PBEsol predicts that the Zn_Co defect (next to 6 Co and 6 Ni) in Fe3Co2Ni5 in P3m1 (12.5% Zn) has an a-axis length of 2.464 Å, a c lattice constant of 20.21 Å, an average bond length at the dopant site (12 nearest neighbors) of 2.468 Å and a change in average atomic volume of 0.487 %.

PBEsol predicts that the Bi_Hf defect (site 2 of 2) in HfSnO4 in Pmmm (1 in 4) (remark: doubtful) has a cell spin magnetic moment of 0.347 Bohr magnetons and a maximum local spin moment of 0.056 Bohr magnetons.

MS-PBEl gives the Al_Ni defect in MgNiSi in P4/nmm (1 in 8) a density of states within about 0.4 eV of the Fermi energy of 0.452 states/eV per atom.

PBEsol predicts that AlB2-type VB2 has a density of states within about 0.2 eV of the Fermi energy of 0.396 states/eV per atom and an average Fermi velocity of 5.007 10⁵ m/s.

PBEsol predicts that the V_Te^× defect (next to 2 Hf and 1 Ti) in a sheet of Hf2ZrTiTe8 (36-atom cell, from the pure elements) has a formation energy E_f of 2.15 eV.

r²SCAN predicts that MgCd4Se2Te3 (010) in Cm (8.9 Å film) has an ionization potential of 5.84 eV.

HLE16 gives Pb2SeTe (110) in Pmn21 (12.6 Å film) an ionization potential of 5.53 eV.

r2SCAN+rVV10 gives Sc substituting for Ta in TaRhCo4 in F-43m (1 in 4) an energy of substitution of -0.35 eV.

PBEsol gives the (11-20) surface of Ru3RhPt2 in P3m1 (4.1 Å film) an E_surf of 3.01 J/m².

HSE06 gives Ir2Co (100) in C2/m (9.3 Å film) a density of states within about 0.2 eV of the Fermi energy of 0.551 states/eV per atom, a near-E_F spin polarization of -21.32 % and a maximum local spin moment of 2.417 Bohr magnetons.

r²SCAN predicts that CdSnAsSb in Cc has a computed gap between the highest occupied and lowest unoccupied levels of 0.021 eV.

r²SCAN gives a film, in (110) orientation, of Fe5O8 (about 10 Å thick, with Se for the outermost O) a density of states within about 0.2 eV of the Fermi energy of 0.255 states/eV per atom, a near-E_F spin polarization of -81.25 % and a maximum local spin moment of 3.988 Bohr magnetons.

r2SCAN-L gives the V_Zr^× defect in ZrTiO4 in I41md (36-atom cell, from the pure elements) (remark: doubtful: it includes the strain energy of another functional's geometry) a formation energy E_f of 16.41 eV.

r2SCAN+D3(BJ) predicts that the S_Mo^× defect in WMo2SnS8 in P-6m2 (48-atom cell, from the pure elements) has a formation energy E_f of 6.47 eV.

PBEsol gives TiNbFe4 (10-10) in P-3m1 (8.1 Å film) a magnetization M of 0.72 μB per atom.

r²SCAN gives Sr3Au3Al2 in P21/m a density of states within about 0.4 eV of the Fermi energy of 0.553 states/eV per atom.

r²SCAN predicts that the V_Si^× defect in MnAlSi in Pnma (24-atom cell) has a cell spin magnetic moment of 4 Bohr magnetons and a maximum local spin moment of 1.736 Bohr magnetons.

r²SCAN predicts that Ac2NOCl in P3m1 has an a-axis length of 4.232 Å and a c lattice constant of 7.555 Å.

r2SCAN+SOC gives the V_K^× defect (12-fold site) in K8Na3Tl13 in R-3m (24-atom cell, from the pure elements) (remark: doubtful: it includes the strain energy of another functional's geometry) a formation energy E_f of 0.76 eV.

SevenNet-0+D3(BJ) (machine-learned potential) gives a 2D slab of Sc2O2ClBr in Pmm2 (1 layer) a formation energy per atom of -3.01 eV per atom.

r2SCAN+rVV10 gives the V_F^× defect (11-fold site) in Pb4F7I in Cmcm (24-atom cell) a cell spin magnetic moment of 1 Bohr magnetons and a maximum local spin moment of 0.072 Bohr magnetons.

PBEsol+DMFT predicts that LaNiO6I in P312 has a maximum long-time d-shell magnetic moment in the paramagnetic phase of 1.869 Bohr magnetons and a highest instantaneous on-site magnetic moment of the d electrons of 1.908 Bohr magnetons.

HSE12s gives CaNi2In2 (010) in C2/m (6.0 Å film) a computed band gap E_g of 0.00 eV.

HSE06 gives the V_Te^× defect (next to 3 In) in a sheet of InSbSeTe2 (35-atom cell, from the pure elements) (remark: doubtful: the k-mesh, or the interpolation on it, may be too coarse) a formation energy E_f of 1.09 eV.